First-principles data

Ga2Al2P3Sb (space group C2, monoclinic), at p = 1.5 GPa | PBEsol (remark: without LO-TO splitting) | top optical phonon 443 cm-1
Co2Fe (space group C2/c, monoclinic), +2.4% strain along [010], no Poisson relaxation | EAM (force field) (remark: without LO-TO splitting) | top optical phonon 298 cm-1